Calculated properties

* CO2 (R-3c), at 1 GPa: r2SCAN+D3(BJ) electron effective mass 0.71 mₑ
* BaSrMg5Cd5 (Pmmm, no. 47): BEEF-vdW (remark: doubtful: it includes the strain energy of another functional's geometry) heat of formation -0.19 eV per atom
* HfZrTiSe6 (Cm, no. 8): HSE06+D3 average volume per atom 24.5 Å³ per atom
* Pb3SnTe4 (C2/m, no. 12): M06-SX computed lowest direct bandgap 1.001 eV
* YScN2 (C2, no. 5), -2% biaxial strain parallel to (010): MACE-MPA-0+D3(BJ) (machine-learned potential) average volume per atom 12.5 Å³ per atom
* Sc4GaN5 (I-4m2, no. 119): vdW-DF-C09 electron effective mass 0.91 mₑ
* FePd3B4 (Pmm2), spins parallel: MS-B86bl (remark: doubtful) average volume per atom 9.7 Å³ per atom
* MoCr5AlGa (Pmm2), +2.4% biaxial strain in the (001) plane, other dimensions held: GAM mean density of states in a window of roughly ±0.2 eV centred on EF 0.702 states/eV per atom
* LaGe4C4 (P-6m2): DFT-HSE06 (remark: doubtful: it includes the strain energy of another functional's geometry) heat of formation 0.75 eV per atom
* Ti3Pt4 (I4/mmm, no. 139), lattice fixed to that of Ti3Cu4: DFT-PBEsol mean density of states in a window of roughly ±0.2 eV centred on EF 0.734 states/eV per atom
* KNiGaF6 (P312), spins 120° spiral: HSEsol computed electronic band gap 6.40 eV
* Ag2HfTeO6 (Fm-3m): TASK (remark: doubtful) directional harmonic mean hole mass ⟨1/mh*⟩⁻¹ 2.302 mₑ